Cu9 Sc5 Se12 (space group Pm)
functional: r²SCAN+rVV10
magnetic moment: 0.0 Bohr magnetons per atom

Hf1 N4 Sr1 Zr2 (space group R-3m)
functional: DFT-r2SCAN
magnetic moment: 0.0 Bohr magnetons per atom

Be1 Se2 Zn1 (space group P-4m2)
functional: DFT-HSE06
magnetic moment: 0.0 Bohr magnetons per atom

Ga1 Ge1 Ru4 Ta1 Ti1 (space group P4/mmm)
functional: DFT-HSE06
magnetic moment: 0.0 Bohr magnetons per atom

Al1 Zn3 (space group P4/mmm)
functional: DFT-r2SCAN
magnetic moment: 0.0 Bohr magnetons per atom

Ga3 Li1 P4 Sn1 (space group P3m1)
functional: r²SCAN+rVV10
magnetic moment: 0.0 Bohr magnetons per atom

Ag3Au2In (space group P-3m1)
functional: DFT-r2SCAN
magnetic moment: 0.0 Bohr magnetons per atom

α-ZnP2O6 (space group C2/c)
functional: DFT-HSE06
magnetic moment: 0.0 Bohr magnetons per atom

Nb2 Sc1 (space group P-3m1)
functional: DFT-r2SCAN
magnetic moment: 0.0 Bohr magnetons per atom

NaGeNbO5 (space group Cc)
functional: r²SCAN+rVV10
magnetic moment: 0.0 Bohr magnetons per atom

B2 W3 (space group Immm)
functional: DFT-PBEsol
magnetic moment: 0.0 Bohr magnetons per atom

Li1 Se4 Y3 (space group I4/mmm)
functional: LAK
magnetic moment: 0.0 Bohr magnetons per atom

Hf5TaMo4Re2 (space group Amm2)
functional: DFT-r2SCAN
magnetic moment: 0.0 Bohr magnetons per atom

K6AlO3 (space group P-1)
functional: DFT-r2SCAN
magnetic moment: 0.0 Bohr magnetons per atom

C4 Hf3 Sc1 (space group Pm-3m)
functional: DFT-PBEsol
magnetic moment: 0.0 Bohr magnetons per atom

Ge3 V1 Y1 (space group P63/mmc)
functional: DFT-r2SCAN
magnetic moment: 0.0 Bohr magnetons per atom

Ba1 In2 Se2 (space group R-3m)
functional: rev-vdW-DF2
magnetic moment: 0.0 Bohr magnetons per atom

Bi1 Ca1 Li1 N2 (space group Pmmm)
functional: DFT-r2SCAN
magnetic moment: 0.0 Bohr magnetons per atom

Ca1 Ge2 Zn2 (space group I4/mmm)
functional: DFT-r2SCAN
magnetic moment: 0.0 Bohr magnetons per atom

Al(SeO4)F (space group C2/c)
functional: DFT-HSE06
magnetic moment: 0.0 Bohr magnetons per atom

As4 Fe2 Ir1 Ni1 Ta1 Ti3 (space group Pmm2)
functional: DFT-r2SCAN
magnetic moment: 0.0 Bohr magnetons per atom

Hf2TiPt3Zn3 (space group Cmcm)
functional: DFT-r2SCAN
magnetic moment: 0.0 Bohr magnetons per atom

B2 Be1 C1 Mg2 (space group P-6m2)
functional: DFT-r2SCAN
magnetic moment: 0.0 Bohr magnetons per atom

Ca2 Cu2 I5 O1 (space group C2/m)
functional: r²SCAN+rVV10
magnetic moment: 0.0 Bohr magnetons per atom